* Ta4PtNi, (101) film, about 8 Å thick, with Co for the outermost Ni: HSE06 hybrid DFT work function Φ 4.36 eV
* tetragonal Nb₂La₂O₅S₂ [I4/mmm]: PBEsol+DMFT maximum long-time d-shell magnetic moment in the paramagnetic phase 0.320 μB, largest instantaneous d-shell magnetic moment 1.503 μB
* monoclinic ordered Ge₀.₅Si₂Sn₀.₅C₂ [Cm], Bi replacing Ge, 1 of 5 replaced: DFT (PBEsol) substitution energy E_sub 1.82 eV
* Y2NCl3 [Pbcn], neutral Cl vacancy (8-fold site), 24-atom cell: DFT-LDA (remark: doubtful) cell spin magnetic moment 0.111 μB, largest local magnetic moment (spin contribution) 0.035 μB
* tetragonal ordered Hf₁.₅Ti₀.₅CN [P4/mmm], neutral N on the C site (next to 6 Hf), 32-atom supercell, referenced to the pure elements: PET-OMat-S (machine-learned potential) defect formation energy -1.66 eV
* B2 RuTi, As replacing Ti, 1 of 16 replaced: DFT (PBEsol) density of states within about 0.4 eV of the Fermi energy 0.301 states/eV per atom
* ZrRh6Ge4 [P-6m2], neutral Rh-on-Ge antisite (9-fold site), 33-atom cell: r2SCAN meta-GGA mean outward relaxation of the nearest neighbours around the defect -0.001 Å, maximum change in position of a host atom 0.089 Å
* Sc3PdAl3Si2 [P-62m], (10-10) surface, 17.1 Å film: r2SCAN meta-GGA average nearest-neighbor distance 2.622 Å, film thickness t from the outermost nuclear positions 16.00 Å, separation of the closest pair of atoms 2.528 Å
* orthorhombic Cs₂Se [Fdd2]: HISS theoretical minimum direct energy gap 3.433 eV
* Sc4PSe2S [P2/m], I substituting for S, 1 in 4: r2SCAN+SOC (remark: doubtful: it includes the strain energy of another functional's geometry) substitution energy E_sub 3.49 eV
* orthorhombic NiCo₄Fe₃B₄ [Cmm2]: r2SCAN meta-GGA density of states within about 0.4 eV of the Fermi energy 0.539 states/eV per atom, spin polarization near EF -53.37 %, largest local magnetic moment (spin contribution) 2.577 μB
* cubic NbSi [P2₁3]: DFT (PBEsol) density of states within about 0.4 eV of the Fermi energy 0.509 states/eV per atom